3C-SiC (F-43m) containing 1.5×10²¹ cm⁻³ of substitutional Zn_C (3.12% of the C sublattice), regularly spaced neutral dopants, constrained to the pristine r2SCAN cell, no SO coupling | r2SCAN (remark: not checked against measurements; the valence band edge is ill-defined) | calculated minority-channel Zn p gap-level centroid, E − E_VBM: 1.71 eV | calculated bottom of the minority-spin Zn p level in the gap above the valence band edge: 1.45 eV | calculated top of the minority-spin Zn p level in the gap above the valence band edge: 2.00 eV | occupation of the in-gap Zn p level in the minority-spin channel: 51 % | share on Zn of the minority-spin Zn p level in the gap: 28 %
gas-phase silylation Co(tmeda)Cl2 + SiH2Cl2 → Co(SiHCl2)(tmeda)Cl + HCl, tmeda: tetramethylethylenediamine | r²SCAN-D4//ωB97X-D3(BJ) (remark: not checked against measurements) | 298 K reaction enthalpy: 104.5 kJ mol⁻¹
NH3 adsorbed on Rh(211) precovered with 1.7 hfac per nm², 1.78 nm² cell, hfac: hexafluoroacetylacetonate | rev-vdW-DF2 (remark: this method missed its lab check on clean surfaces; the layer has a lower arrangement that the search missed; the search may have missed a lower arrangement of the layer; the clean surface's cell may differ in width) | change in adsorbate binding energy from the clean surface (positive = weakened, negative = strengthened): -0.43 eV
wurtzite AlN (P63mc), Mn on Al's site, charge -1, spin 5/2, about C3v symmetry, nucleus: N with 3 Al at 1.84 to 1.85 Å and 1 Mn at 2.06 Å, 2.06 Å from the atom with the most spin, mean of 3 alike | PBEsol on HSE06 geometries | a_iso(¹⁴N): 0.62 MHz | ¹⁴N anisotropic hyperfine constant b (A∥ = a + 2b): 0.28 MHz | ¹⁴N NQCC: 0.09 MHz | Voronoi spin population of the atom: 0.102 electrons